DFT results

crystal, symmetry, case, functional, remark, result
nickel disilicide, Fm-3m, "randomly distributed substitutional B on Si sites, 2.9 per 100 lattice sites, or 4% of the Si sites", r²SCAN on PBEsol geometries, -, approximate Ni share of the projected DOS at the Fermi level 65 %; approximate Si share of the projected DOS at the Fermi level 33 %; approximate B share of the projected DOS at the Fermi level 2 %
amorphous solid Mo80Al20, -, melt-quenched, r²SCAN on PBEsol geometries, one sample is partly crystalline; not fully relaxed; a learned potential made the glass, approximate Mo share of the PDOS at E_F 99 %; approximate Al share of the PDOS at E_F 1 %
Cu, Fm-3m, "randomly placed interstitial O atoms, 2.9 per 100 lattice sites", r²SCAN on PBEsol geometries, -, approximate Cu share of the projected DOS at the Fermi level 98 %; approximate O share of the projected DOS at the Fermi level 2 %
ruthenium aluminide, Pm-3m, "randomly distributed substitutional Cl on Ru sites, 6.1 per 100 lattice sites, or 12% of the Ru sites", r²SCAN on PBEsol geometries, many defects may have changed form on relaxing, approximate Ru share of the projected DOS at the Fermi level 97 %; approximate Al share of the projected DOS at the Fermi level 1 %; approximate Cl share of the projected DOS at the Fermi level 2 %
Al3Ta, I4/mmm, "antisite disorder, D022 structure, long-range order parameter 0.00, where 1 is ordered and 0 random", r²SCAN on PBEsol geometries, "a cell changed shape, which a film might not allow", approximate Ta share of the projected DOS at the Fermi level 79 %; approximate Al share of the projected DOS at the Fermi level 22 %
dinickel silicide, Pnma, "randomly distributed substitutional Ni on Si sites, 3.1 per 100 lattice sites, or 9% of the Si sites", r²SCAN on PBEsol geometries, -, approximate Si share of the projected DOS at the Fermi level 5 %; approximate Ni share of the projected DOS at the Fermi level 95 %
amorphous solid Ru30Al45O25, -, melt-quenched, r²SCAN on PBEsol geometries, "its elements have begun to separate, so it may depend on the cell's size; a learned potential made the glass", approximate Ru share of the PDOS at E_F 95 %; approximate Al share of the PDOS at E_F 4 %; approximate O share of the PDOS at E_F 2 %
hafnium disilicide, Cmcm, "randomly distributed Hf vacancies, 5.9 per 100 lattice sites, or 18% of the Hf sites", r²SCAN on PBEsol geometries, -, approximate Hf share of the projected DOS at the Fermi level 58 %; approximate Si share of the projected DOS at the Fermi level 42 %
Al3Li, Pm-3m, "randomly placed Li atoms on Al sites, 5.8 per 100 lattice sites, or 8% of the Al sites", r²SCAN on PBEsol geometries, -, approximate Li share of the projected DOS at the Fermi level 16 %; approximate Al share of the projected DOS at the Fermi level 84 %
nickel monoaluminide, Pm-3m, "H atoms randomly occupying interstitial sites, 6.1 per 100 lattice sites", r²SCAN on PBEsol geometries, -, approximate Ni share of the projected DOS at the Fermi level 91 %; approximate Al share of the projected DOS at the Fermi level 9 %; approximate H share of the projected DOS at the Fermi level 0.0 %
WSi2, I4/mmm, "randomly placed Si atoms on W sites, 5.8 per 100 lattice sites, or 17% of the W sites", r²SCAN on PBEsol geometries, -, approximate W share of the projected DOS at the Fermi level 62 %; approximate Si share of the projected DOS at the Fermi level 38 %
hafnium nitride, Fm-3m, "randomly distributed Hf vacancies, 2.9 per 100 lattice sites, or 6% of the Hf sites", r²SCAN on PBEsol geometries, -, approximate Hf share of the projected DOS at the Fermi level 82 %; approximate N share of the projected DOS at the Fermi level 18 %